{"compound": "B diffusion along the Σ11 (113)[1-10] symmetric tilt grain boundary in bcc Mo", "method": "GGA-PBEsol", "remark": "the same calculation in r2SCAN missed its lab check", "excess energy of B on a substitutional site over the most favorable B configuration there [eV]": 1.30, "relative energy of interstitial B, referenced to the most stable B state there [eV]": 0.00}